{"compound": "CaPt2ScTi", "space_group": "I-4m2", "system": "(100) surface, 13.1-Å-thick slab", "method": "DFT-r2SCAN", "surface formation energy [J/m²]": 1.4}
{"compound": "Br2ClCs3", "space_group": "P-3m1", "system": "(10-10) surface, 17.4-Å-thick slab", "method": "vdW-DF3-opt2", "remark": "doubtful: it includes the strain energy of another functional's geometry", "surface formation energy [J/m²]": 0.3}
{"compound": "CoFe5Mn2", "space_group": "I4mm", "system": "(100) surface, 3.9-Å-thick slab", "method": "MEAM (force field)", "surface formation energy [J/m²]": 2.0}
{"compound": "GaNbZn", "space_group": "P4/nmm", "system": "(100) surface, 9.2-Å-thick slab", "method": "WC", "remark": "doubtful: it includes the strain energy of another functional's geometry", "surface formation energy [J/m²]": 2.1}